r2SCAN run on HfNbCoSi2 (C2/m), (010) surface, 3.8 Å film finished: computed band gap = 0.0 eV
r2SCAN run on cobalt monogermanide (Pnma, no. 62), (001) surface plane, 6.0 Å thick finished: work function = 4.7 eV
GAM run on Ni2PtF8 (C2/m), (001) surface, 8.3 Å film (remark: not the ground state) finished: computed band gap = 0.4 eV
HSE06 run on Fe₄NiPt, (110) slab, ~8 Å thick, indexed on the ordered crystal's axes, outermost Fe replaced by Cu finished: net moment = 1.2 μB/atom
WC run on AsGaIn₂P₂ (Pm, no. 6), neutral point defect V_P (site 2 of 4), relative to the pure elements, supercell of 24 atoms (remark: doubtful: it includes the strain energy of another functional's geometry) finished: defect formation energy = 2.5 eV
PBEsol run on V3Ru3Ga2 (R3m), (11-20) surface, 4.2 Å film finished: computed band gap = 0.0 eV
PET-MAD-S 1.6 (machine-learned potential) run on As₃H₄K₄P (P1, no. 1) finished: shear modulus (Hill average) = 5.16 GPa, Young's modulus (Hill average) = 13.46 GPa, highest zone-centre vibration of the computed cell = 2121 cm⁻¹, energy of mixing from KPH and KAsH in the P1 structure = 4.807 meV/atom, Poisson's ratio (Hill average) = 0.304, longitudinal speed of sound in a polycrystal = 2.939 km/s
EAM (force field) run on Co₂Cu₂Ni₃ (I4mm, no. 107) finished: shear modulus (Hill average) = 69.74 GPa, Young's modulus (Hill average) = 181.4 GPa, elastic constant C11 = 276.5 GPa, elastic constant C12 = 61.85 GPa, elastic constant C13 = 124.7 GPa, elastic constant C33 = 192.8 GPa